Computed values

## SrGeCl4 in P4/nmm
rev-vdW-DF2 results
conduction-band effective mass: 0.56 mₑ

## Al3As2Sb in I-4m2, -0.75% uniaxial strain along [001]
AM05 results
remark: doubtful
conduction-band effective mass: 0.34 mₑ

## MgO in P4/mmm
r²SCAN+rVV10 results
conduction-band effective mass: 0.40 mₑ

## NaScHf2O6 in Pmm2, at 4.5 GPa
DFT (PBEsol) results
conduction-band effective mass: 0.75 mₑ

## GeSe, free-standing 2D crystal
DFT (PBE) results
conduction-band effective mass: 0.32 mₑ

## ordered Hf0.5Zr0.5S2 in P-3m1
PBE+D3(BJ) results
conduction-band effective mass: 0.58 mₑ

## Zr2SnHfO8 in I-42m
r2SCAN meta-GGA results
conduction-band effective mass: 0.76 mₑ

## SnGeSi4N8 in Pm, -2.4% uniaxial strain along [100]
DFT (PBE) results
conduction-band effective mass: 0.42 mₑ